Simulation summary

crystal & system & functional & remark & result \\
\hline
bare Cu(111) & reaction [C6H12S]H* + RuO4 → [C6H12S]ORuO2(OH)* at a full inhibitor layer of hexanethiol (bound by HexSH → C6H13S* + ½ H2; 6.1 per nm²), 1.48 nm² cell, gas at 10 Pa & transition-state theory on optB88-vdW//r2SCAN+rVV10 & not checked against measurements; from a constrained structure, not a true saddle; the top may be a constrained point on the way into the layer; with estimated vibrations & Arrhenius activation energy of the reaction from the adsorbed state (250 °C) 1.82 eV; log10 of the rate constant of the reaction from the adsorbed state in s⁻¹ (250 °C) -5.4; log10 of the reaction probability per collision (250 °C) -14.4 \\
monoclinic ZrO$_2$($\bar{1}$11), hydroxylated (4.5 bridging OH per nm²) & reaction [C6H6N]* + Ru(tmm)(CO)3 → [C6H6N]Ru(tmm)(CO)2* + CO (Ru(tmm)(CO)3 = tricarbonyl(trimethylenemethane)ruthenium) at a full inhibitor layer of aniline (bound by aniline + OH* → C6H6N* + H2O; 2.3 per nm²), 1.33 nm² cell, gas at 10 Pa & transition-state theory on r2SCAN+rVV10 & not checked against measurements; an unconfirmed saddle; with estimated vibrations & Arrhenius activation energy of the reaction from the adsorbed state (250 °C) 2.08 eV; log10 of the prefactor of the reaction from the adsorbed state in s⁻¹ (250 °C) 13.1; log10 of the rate constant of the reaction from the adsorbed state in s⁻¹ (250 °C) -7.0; log10 of the reverse rate constant in s⁻¹ (250 °C) 9.4; log10 of the reaction probability per collision (250 °C) -16.2 \\
amorphous Si3N4 with 4.3 NH2 and 4.3 NH per nm² & reaction RuCpEt(CO)2 → RuC9H10O2* (in which the surface's Si-N bond parts; RuCpEt(CO)2 = dicarbonyl(cyclopentadienyl)(ethyl)ruthenium), 1.16 nm² cell, gas at 10 Pa & transition-state theory on optB88-vdW//r2SCAN+rVV10 & r2SCAN+rVV10 missed its lab check on sticking probabilities; its edge-sharing tetrahedra may be unusually reactive; one patch of a glass that a learned potential made; the slab has a lower form & Arrhenius activation energy of the reaction from the adsorbed state (250 °C) 1.14 eV; log10 of the rate constant of the reaction from the adsorbed state in s⁻¹ (250 °C) 0.1; log10 of the reverse rate constant in s⁻¹ (250 °C) 2.1; log10 of the forward rate per site in s⁻¹, ignoring the reverse reaction (250 °C) -5.5 \\
amorphous Al$_2$O$_3$ with 7.2 OH/nm² & reaction OH* + iPrOH → OiPr* + H2O (iPrOH = isopropanol), 1.11 nm² cell, gas at 10 Pa & transition-state theory on HSE06-D3(BJ)//r2SCAN+rVV10 & r2SCAN+rVV10 missed its lab check on sticking probabilities; one patch of a glass that a learned potential made; the slab has a lower form & Arrhenius activation energy of the reaction from the adsorbed state (250 °C) 0.91 eV; log10 of the rate constant of the reaction from the adsorbed state in s⁻¹ (250 °C) 3.5; log10 of the reverse rate constant in s⁻¹ (250 °C) 7.5; log10 of the reaction probability per collision (250 °C) -3.5 \\
bare tungsten(110) & reaction [C4H10O3P]H* + MoCl5 → [C4H10O3P]MoCl4* + HCl at a full inhibitor layer of butylphosphonic acid (bound by BuPO3H2 → PC4H10O3* + ½ H2; 5.4 per nm²), 1.48 nm² cell, gas at 10 Pa & transition-state theory on optB88-vdW//r2SCAN+rVV10 & not checked against measurements; each molecule is taken to wait as the bound ion; from a constrained structure, not a true saddle; the adsorbed precursor is ionized, so this holds only at about one per cell; with estimated vibrations & Arrhenius activation energy of the reaction from the adsorbed state (400 °C) 2.66 eV; log10 of the rate constant of the reaction from the adsorbed state in s⁻¹ (400 °C) -8.5 \\
Si(100)-(2×1), with one H on each dimer atom, carrying the product of Si-H* + RuCpEt(CO)2 → Si-RuEt(CO)2* + CpH & reaction RuEt(CO)2* + H2 → RuH(CO)2* + C2H6 (with further changes of bonds), 1.18 nm² cell, gas at 10 Pa & transition-state theory on HSE06-D3(BJ)//r2SCAN+rVV10 & not checked against measurements; a lower path may exist; includes a rearrangement of the surface & Arrhenius activation energy of the reaction from the adsorbed state (250 °C) 0.70 eV; log10 of the rate constant of the reaction from the adsorbed state in s⁻¹ (250 °C) 6.2 \\
amorphous MoO$_3$ slab with a surface OH density of 4.1 per nm², modeling the native oxide on molybdenum & reaction O-H* + Ru(chd)(CO)3 → O-Ru(CO)3(chd·H)* (Ru(chd)(CO)3 = tricarbonyl(1,3-cyclohexadiene)ruthenium), 1.46 nm² cell, gas at 10 Pa & transition-state theory on rev-vdW-DF2//r2SCAN+rVV10 & this method missed its lab check on sticking probabilities; an electron probably moves on adsorption; one patch of a glass that a learned potential made; with estimated vibrations & Arrhenius activation energy of the reaction from the adsorbed state (250 °C) 0.88 eV; log10 of the rate constant of the reaction from the adsorbed state in s⁻¹ (250 °C) 4.1; log10 of the forward rate per site in s⁻¹, ignoring the reverse reaction (250 °C) -2.4 \\
amorphous SiO2 with 4.1 OH per nm² & reaction O-H* + Ir(acac)3 → O-Ir(acac)2* + Hacac (Ir(acac)3 = tris(acetylacetonato)iridium) at a full inhibitor layer of (dimethylamino)trimethylsilane (bound by SiMe3(NMe2) + H* → SiC3H9* + C2H7N; 2.8 per nm²), less one molecule per cell,, 1.45 nm² cell, gas at 10 Pa & transition-state theory on HSE06-D3(BJ)//r2SCAN+rVV10 & not checked against measurements; from a constrained structure, not a true saddle; one patch of a glass that a learned potential made; the slab has a lower form; the top may be a constrained point on the way into the layer; with estimated vibrations & Arrhenius activation energy of the reaction from the adsorbed state (250 °C) 2.24 eV; log10 of the rate constant of the reaction from the adsorbed state in s⁻¹ (250 °C) -11.0; log10 of the reverse rate constant in s⁻¹ (250 °C) 4.7; log10 of the reaction probability per collision (250 °C) -22.4 \\
amorphous HfO$_2$ with 6.7 OH/nm² & reaction butanal → C4H7O* + H* (as an enolate), 1.19 nm² cell, gas at 10 Pa & transition-state theory on ωB97M-V//r2SCAN+rVV10 & r2SCAN+rVV10 missed its lab check on sticking probabilities; one patch of a glass that a learned potential made & Arrhenius activation energy of the reaction from the adsorbed state (250 °C) 1.08 eV; log10 of the rate constant of the reaction from the adsorbed state in s⁻¹ (250 °C) 2.1; log10 of the reverse rate constant in s⁻¹ (250 °C) 5.8; log10 of the forward rate per site in s⁻¹, ignoring the reverse reaction (250 °C) 0.0 \\
bare ruthenium(0001) & reaction HfCp(OMe)3 → C8H13HfO3* + H* (by C-H scission; HfCp(OMe)3 = (cyclopentadienyl)trimethoxohafnium) at a full inhibitor layer of aniline (bound by aniline → C6H6N* + ½ H2; 1.9 per nm²), 1.57 nm² cell, gas at 10 Pa & transition-state theory on optB88-vdW//r2SCAN+rVV10 & not checked against measurements; with estimated vibrations & Arrhenius activation energy of the reaction from the adsorbed state (250 °C) 0.65 eV; log10 of the rate constant of the reaction from the adsorbed state in s⁻¹ (250 °C) 6.8; log10 of the reverse rate constant in s⁻¹ (250 °C) 5.4; log10 of the reaction probability per collision (250 °C) -5.3 \\
AlN(0001) fully covered by NH$_2$ and NH$_3$ in a 3:1 ratio, one per top Al site & reaction N-H* + HfCp2Cl2 → N-Hf(C5H5)2Cl* + HCl (HfCp2Cl2 = dichlorobis(cyclopentadienyl)hafnium), 1.00 nm² cell, gas at 10 Pa & transition-state theory on optB88-vdW//r2SCAN+rVV10 & r2SCAN+rVV10 missed its lab check on sticking probabilities; a higher saddle may lie on the way; an upper limit; the polar slab has an unscreened field & Arrhenius activation energy of the reaction from the adsorbed state (250 °C) 1.65 eV; log10 of the rate constant of the reaction from the adsorbed state in s⁻¹ (250 °C) -3.5; log10 of the reaction probability per collision (250 °C) -14.7 \\
hydroxylated hexagonal La$_2$O$_3$(0001) slab with a surface OH concentration of 10.0 nm⁻² & reaction HfCl4 → HfCl3* + Cl*, 1.20 nm² cell, gas at 10 Pa & transition-state theory on r2SCAN+rVV10 & this method missed its lab check on sticking probabilities; includes a rearrangement of the surface; other bonds change too; the slab has a lower form; the surface has many forms, and lower ones may exist & Arrhenius activation energy of the reaction from the adsorbed state (250 °C) 0.71 eV; log10 of the prefactor of the reaction from the adsorbed state in s⁻¹ (250 °C) 12.9; log10 of the rate constant of the reaction from the adsorbed state in s⁻¹ (250 °C) 6.0; log10 of the forward rate per site in s⁻¹, ignoring the reverse reaction (250 °C) 4.1 \\
amorphous TiO$_2$ with 4.1 OH/nm² & reaction O-H* + MoO2Cl2 → O-MoO2Cl* + HCl at a full inhibitor layer of trimethoxy(propyl)silane (bound by Si(nPr)(OMe)3 + H* → SiC5H13O2* + CH4O; 2.0 per nm²), less one molecule per cell,, 1.46 nm² cell, gas at 10 Pa & transition-state theory on rev-vdW-DF2//r2SCAN+rVV10 & not checked against measurements; one patch of a glass that a learned potential made; with estimated vibrations & Arrhenius activation energy of the reaction from the adsorbed state (400 °C) 0.97 eV; log10 of the rate constant of the reaction from the adsorbed state in s⁻¹ (400 °C) 5.6; log10 of the reverse rate constant in s⁻¹ (400 °C) 9.2; Arrhenius activation energy of desorption of the gaseous product (400 °C) 0.33 eV; log10 of the rate constant of desorption of the gaseous product in s⁻¹ (400 °C) 12.6; log10 of the reaction probability per collision (400 °C) -4.8 \\
bare Mo(110) & reaction MoO2(acac)2 → MoO(acac)2* + O* (MoO2(acac)2 = bis(acetylacetonato)dioxomolybdenum) at a full inhibitor layer of acetic acid (bound by AcOH → C2H3O* + O* + ½ H2; 3.9 per nm²), 1.54 nm² cell, gas at 10 Pa & transition-state theory on optB88-vdW//r2SCAN+rVV10 & not checked against measurements; with estimated vibrations & Arrhenius activation energy of the reaction from the adsorbed state (250 °C) 0.50 eV; log10 of the rate constant of the reaction from the adsorbed state in s⁻¹ (250 °C) 8.3; log10 of the forward rate per site in s⁻¹, ignoring the reverse reaction (250 °C) 4.1 \\
amorphous Ta2O5 with 4.7 OH per nm² & reaction O-H* + Ru(EtCp)2 → O-Ru(EtCp)* + EtCpH (Ru(EtCp)2 = bis(ethylcyclopentadienyl)ruthenium) at a full inhibitor layer of trimethoxy(propyl)silane (bound by Si(nPr)(OMe)3 + H* → SiC5H13O2* + CH4O; 1.6 per nm²), less one molecule per cell,, 1.27 nm² cell, gas at 10 Pa & transition-state theory on HSE06-D3(BJ)//r2SCAN+rVV10 & not checked against measurements; from a constrained structure, not a true saddle; one patch of a glass that a learned potential made; the slab has a lower form; with estimated vibrations & Arrhenius activation energy of the reaction from the adsorbed state (250 °C) 1.09 eV; log10 of the rate constant of the reaction from the adsorbed state in s⁻¹ (250 °C) 1.6; log10 of the reverse rate constant in s⁻¹ (250 °C) 11.6; log10 of the forward rate per site in s⁻¹, ignoring the reverse reaction (250 °C) -1.3 \\
bare (100) face of TiN & reaction IMe → C5H7N2* + H* (by C-H scission, on the surface's metal atoms; IMe = 1,3-dimethylimidazol-2-ylidene), 1.16 nm² cell, gas at 10 Pa & transition-state theory on r2SCAN+rVV10 & this method missed its lab check on sticking probabilities & Arrhenius activation energy of the reaction from the adsorbed state (250 °C) 1.34 eV; log10 of the prefactor of the reaction from the adsorbed state in s⁻¹ (250 °C) 12.6; log10 of the rate constant of the reaction from the adsorbed state in s⁻¹ (250 °C) -0.3; log10 of the reverse rate constant in s⁻¹ (250 °C) -0.1; log10 of the reaction probability per collision (250 °C) -3.9 \\